GGA-PBEsol run on Pt₅Ni (Amm2, #38) finished: density of states N(E) averaged over approximately E_F ± 0.4 eV = 1.669 states/eV per atom, spin polarization ratio near the Fermi energy = -19.40 %, highest spin moment of any atom = 0.760 μB